r2SCAN+SOC predicts that MgLa3Pt2AuIn2 in Amm2 has a near-Fermi-level density of states (DOS, window half-width ≈ 0.2 eV) of 0.659 states/eV per atom.
optB88-vdW gives TaNb2Se6H3 in Cm a hole conductivity effective mass (directional harmonic mean) of 1.230 m_0 and an energy of mixing ΔE_mix (reference states: TaSe2H and NbSe2H, both in space group R3m) of -0.757 meV atom⁻¹.
PBEsol predicts that the (001) surface of BaTiO3 in P21/m (18.9 Å film) has a calculated lowest direct bandgap of 3.711 eV. As measured, bulk BaTiO3 (tetragonal, P4mm) has a smallest direct gap of 3.05 eV (single crystal, 298 K, from k^2 extrapolation, optical absorption edge).
r2SCAN+D3(BJ) gives a neutral Cl vacancy (site 1 of 3) in TaCl4 in C2/m (40-atom cell) an average outward relaxation of the first-neighbor shell around the defect of 0.038 Å and a maximum host-atom displacement of 0.156 Å.
r2SCAN gives a neutral vacant Mo site in filled beta-Mn-type Mo3Ni2N (simulation box of 24 atoms) a near-Fermi-level density of states (DOS, window half-width ≈ 0.4 eV) of 0.757 states/eV per atom.
sX-LDA gives a Mo substitutional on Cd in wurtzite cadmium selenide (sublattice concentration 1/18) (remark: doubtful) a total spin moment ms of the cell of 3.996 Bohr magnetons and a highest spin moment of any atom of 2.601 Bohr magnetons.
SevenNet-0 (machine-learned potential) predicts that Nb5Ir4Pd in P4/mmm has an average volume per atom of 16.3 A^3/atom.
BEEF-vdW predicts that a Cd substitutional on In in Ag7In in Fm-3m (sublattice concentration 1/4) has a near-Fermi-level density of states (DOS, window half-width ≈ 0.4 eV) of 0.257 states/eV per atom.
PET-OMat-S (machine-learned potential) predicts that CoNi2(001) in I41/amd (20.7 Å thin film) has a γ_surf of 2.62 J m-2.
GAM predicts that Mg3ZnW4O16 in C2 (remark: doubtful: it includes the strain energy of another functional's geometry) has an energy of mixing ΔE_mix (reference states: ZnWO4 and MgWO4, both in space group P2/c) of 0.020 meV atom⁻¹.
EAM (force field) gives WFe5Al4 in P4/mmm (remark: without LO-TO splitting) a top zone-centre optical mode of 278 cm-1.
SOGGA predicts that Mg2HfFeRh4 in P4/mmm has a near-Fermi-level density of states (DOS, window half-width ≈ 0.4 eV) of 0.364 states/eV per atom, a spin polarisation of the electronic states near the Fermi level of -3.47 % and a highest spin moment of any atom of 3.214 Bohr magnetons.
OFR2 predicts that Yb2Pd5Pt in I4/mmm has an average volume per atom of 16.0 A^3/atom.
LDA predicts that Cl substituting for Se (site 2 of 2) in MgZnSe2 in Pmc21 (1 in 16) (remark: doubtful: it includes the strain energy of another functional's geometry) has a ΔE_sub of 0.97 eV.
r2SCAN predicts that MgNb2Rh3(110) in P4/mmm (4.1 Å thin film) has a nearest-neighbor distance averaged over all atoms of 2.622 Å, a film thickness (nucleus to nucleus) of 2.312 Å and a smallest interatomic separation of 2.525 Å.
r2SCAN predicts that a neutral F interstitial in KLiRhF6 in P312 (simulation box of 27 atoms) has a calculated HOMO-LUMO gap of 0.000 eV.